First-principles data

Task: estimate the r2SCAN+rVV10 result for LiIn$_4$Al$_3$As$_6$Te$_2$ (P-4m2, tetragonal).
Answer: volume 26.8 Å³/atom

Task: estimate the r2SCAN+rVV10 result for CsCuS (Pnma, orthorhombic).
Answer: bulk modulus 32 GPa

Q: What does r2SCAN give for CoBe$_2$ (Cmmm, orthorhombic)?
A: The shear modulus is 115 GPa and the Young's modulus is 276 GPa.

Q: What does r2SCAN give for Fe$_5$Sn$_7$(101) (I4mm, tetragonal) (remark: on the first side of (101), with the saddle 0.04 eV below the gas)?
A: The barrier to splitting gaseous NH3 in r2SCAN is 0.00 eV.

Q: What does r2SCAN give for LiMgHf2B5 (P-3m1)?
A: The bulk modulus is 93 GPa.

Task: estimate the HSE06+D3 result for NiAs-type magnesium sulfide (P6$_3$/mmc, hexagonal).
Answer: calculated least direct gap 5.11 eV and density 2.79 g/cm³
When MgS (Fm-3m) is measured, the density is 2.68 g/cm³ (pycnometry).

Task: estimate the r2SCAN result for the point defect C$_{\mathrm{i}}$ in Er$_{20}$Ru$_5$RhPt$_{54}$ (I4, tetragonal).
Answer: binding energy of one added C atom 0.18 eV and volume that one added C atom takes up 7.5 Å³

Task: estimate the PBEsol result for GaHfTe (P4/nmm, tetragonal).
Answer: magnetic moment 0.00 μB/atom

Task: estimate the LDA result for KCa$_2$Y$_2$ZrSb$_2$Te$_2$Cl (P4/nmm, tetragonal).
Answer: shear modulus 27 GPa and Young's modulus 68 GPa

Q: What does r2SCAN give for the point defect Vac$_{\mathrm{Al}}^{0}$ in Li$_3$CuMgBeAl$_4$Se$_2$S$_8$ (P1, triclinic) (Al-rich)?
A: The formation energy is 4.12 eV.

Q: What does r2SCAN give for hafnium oxide(211) (Pbca, orthorhombic)?
A: The ionization potential is 6.92 eV.

Q: What does r2SCAN give for MnReO$_5$ (C2/c, monoclinic)?
A: The magnetic moment is 0.00 μB/atom.

Q: What does r2SCAN+U give for Ca8Ni15SiO24(O2)8 (Pm)?
A: The formation energy is -1.45 eV/atom.

Task: estimate the r2SCAN result for Zr$_{12}$Pb$_5$C$_8$ (P6$_3$/mmc, hexagonal).
Answer: calculated band gap 0.00 eV

Task: estimate the r2SCAN+rVV10 result for Ca$_3$Zr$_2$Bi$_3$ (P6$_3$/mcm, hexagonal).
Answer: volume 27.8 Å³/atom

Q: What does r2SCAN give for AuAl$_{15}$Ti$_8$O$_{40}$(101) (Pm, monoclinic)?
A: The surface energy is 0.80 J/m2.